We ran r2SCAN on Ir₄Bi₄Te₃S (R3) and found that its energy of mixing from IrBiTe and IrBiS in the P213 structure is 41.87 meV/atom.